First-principles data

We ran harmonic transition-state theory on r2SCAN+rVV10//rev-vdW-DF2 on the reaction acac* + O* → CH3C(O)CHC(CH2)O* + OH* on Ru(10-15) (acac: acetylacetonate) (remark: the same calculation in rev-vdW-DF2 missed its lab check on barriers) and found that its base-10 logarithm of the per-site forward rate constant in s⁻¹ at 200 °C and unit coverages is -1.6, its base-10 logarithm of the per-site forward rate constant in s⁻¹ at 300 °C and unit coverages is 0.8, its base-10 logarithm of the per-site forward rate constant in s⁻¹ at 400 °C and unit coverages is 2.6 and its log₁₀(k_−1/s⁻¹), reverse step, per site with θ = 1 for each reacting adsorbate, T = 300 °C is 0.8. We ran harmonic transition-state theory on optB88-vdW//rev-vdW-DF2 on the dissociation of adsorbed MoOF₂ into adsorbed MoF₂ and O on Mo(110) (remark: the same calculation in rev-vdW-DF2 missed its lab check on barriers; the saddle has no imaginary mode on a rigid slab; the barrier may be too low, as DFT didn't follow the whole path) and found that its log10 of the forward rate coefficient in s⁻¹ at 200 °C is 10.1, its log10 of the forward rate coefficient in s⁻¹ at 300 °C is 10.5, its log10 of the forward rate coefficient in s⁻¹ at 400 °C is 10.8 and its log₁₀(k_−1/s⁻¹), reverse step, per site with θ = 1 for each reacting adsorbate, T = 300 °C is 4.7.